Computed values

formula, system, method, remark, Ea from the adsorbed reactant [eV]
scission of surface-bound Mo(CO)(NO) into surface-bound Mo(NO) and CO on Mo(110), -, r2SCAN+rVV10//rev-vdW-DF2, the same calculation in rev-vdW-DF2 missed its lab check, 1.32
HCOOH* dissociation to CHOH* and O* on the Ru(0001) surface with 1.3 preadsorbed EtCp ligands per nm², 1.59 nm² cell, RPBE//rev-vdW-DF2, -, 0.91